DFT results

| compound | case | functional | remark | result |
|---|---|---|---|---|
| α-quartz SiO2(0001) with 9.7 geminal silanols per nm² | etch step (*O)2Si(OH)2 + COF2(g) → (*O)2SiF(OH) + COF(OH)(g) (COF2 replacing OH), 1.44 nm² cell | HSE06-D3(BJ)//r2SCAN+rVV10 | not checked against measurements | initial-state adsorption energy E_ads (negative values indicate binding) -0.25 eV; ΔE (separated reactants → separated products) -0.47 eV; energy of the adsorbed products relative to the separated reactants, before desorption -1.24 eV; ΔE_des of the gaseous product 0.77 eV |
| otherwise H-covered Si(001) with a (2×1) reconstruction | reaction SiH4(g) → SiH3* + H* (dissociative adsorption) at the two atoms of one dimer (bare Ge and bare Ge), A = 2.36 nm² per surface cell | ωB97M-V//r2SCAN+rVV10 | not checked against measurements | binding energy before reaction (negative if bound) -0.37 eV; ΔE_rxn from the separated reactants to the product -1.92 eV |
| β-Si3N4(0001) facet functionalized with F at 6.0/nm² and NH at 6.0/nm² | ligand transfer F* + Sn(acac)2 → acac* + SnF(acac), which hands acac to a top Si atom (originally bonded to 3 N and 1 F), surface area of 1.50 nm² per cell | HSE06-D3(BJ)//r2SCAN+rVV10 | not checked against measurements | initial-state adsorption energy E_ads (negative values indicate binding) -0.81 eV; energy of the adsorbed products relative to the separated reactants, before desorption -0.40 eV; energy of reaction from isolated reactants to desorbed products, with the surface in its most stable structure found 0.26 eV |
| H-terminated 4H-SiC(0001) | reaction Al(CH3)3(g) + H* → Al(CH3)2* + CH4(g) (exchange with a surface group; the two bonds swap partners) at a surface Si atom, A = 0.98 nm² per surface cell | RPBE//r2SCAN+rVV10 | not checked against measurements | binding energy before reaction (negative if bound) 0.21 eV; energy of the separated products relative to the separated reactants 0.09 eV; E(adsorbed products) − E(separated reactants), before desorption 0.21 eV; energy of desorption of the gaseous product -0.12 eV |
| Si(100)-(2×1), with one H on each dimer atom | etch step (*Si)2Si(OH)2 + H2O(g) → (*Si)Si(OH)3 + *SiH (H2O breaking the Si-Si back bond; once the site has reacted with 1 H2O), 1.18 nm² cell | rev-vdW-DF2//r2SCAN+rVV10 | not checked against measurements | initial-state adsorption energy E_ads (negative values indicate binding) -0.46 eV; ΔE from the separated reactants to the product -0.77 eV |
| clean germanium (100) surface with buckled dimers in a p(2×2) arrangement | etch step SF4(g) → F (on 1 Ge) + SF3 (on 1 Ge) (SF4 breaking its S-F bond), simulation cell of 1.28 nm² | HSE06-D3(BJ)//r2SCAN+rVV10 | not checked against measurements | binding energy of the reactant to the surface (negative if bound) -0.42 eV; reaction energy ΔE_r (product relative to isolated reactants) -2.63 eV |
| hydroxylated monoclinic ZrO2(001), with 7.5 bridging OH per nm² | reaction O-Hf(NMe2)3* + H2O → O-Hf(NMe2)2(OH)* + HNMe2 (co-reactant's ligand exchange; following O-H* + Hf(NMe2)4 → O-Hf(NMe2)3* + HNMe2; the grafted Hf is bonded to two O and one OH of the surface), 1.07 nm² cell | rev-vdW-DF2//r2SCAN+rVV10 | not checked against measurements | binding energy before reaction (negative if bound) -0.81 eV; energy of the separated products relative to the separated reactants -0.30 eV; overall reaction energy at the best site found, separated reactants to separated products -0.95 eV; E(adsorbed products) − E(separated reactants), before desorption -0.96 eV; energy of desorption of the gaseous product 0.67 eV |
| uncovered monoclinic HfO2 (001) | etch step *Hf + *OH + HF(g) → *Hf-F + H2O(g) (HF turning OH into H2O; once the site has reacted with 1 HF), surface area of 1.06 nm² per cell | rev-vdW-DF2//r2SCAN+rVV10 | not checked against measurements; the surface is metastable, as it has a lower form | initial-state adsorption energy E_ads (negative values indicate binding) -0.68 eV; ΔE (separated reactants → separated products) 1.01 eV; lowest reaction energy found among the sites, separated reactants to separated products -0.09 eV; energy of the adsorbed products relative to the separated reactants, before desorption -0.69 eV |
| bare (100) facet of NiO | etch step CHF3(g) → CHF2 (near the surface, with no covalent bond to it) + F (on 1 Ni) (CHF3 breaking its C-F bond), surface area of 1.38 nm² per cell | r2SCAN+rVV10 | not checked against measurements; no Hubbard U | initial-state adsorption energy E_ads (negative values indicate binding) -0.44 eV |
| Ge(001)-(2×1)-Cl surface | reaction SiH4(g) + Cl* → H* + SiH3Cl(g) (exchange with a surface group; the two bonds swap partners) at a surface Sn atom next to Ge, A = 2.56 nm² per surface cell | ωB97M-V//r2SCAN+rVV10 | not checked against measurements | binding energy before reaction (negative if bound) -0.25 eV; energy of the separated products relative to the separated reactants -0.14 eV; E(adsorbed products) − E(separated reactants), before desorption -0.38 eV; energy of desorption of the gaseous product 0.24 eV |